[r2SCAN0] RhCuTe4 in P2_1/c: E_form = -0.39 eV/atom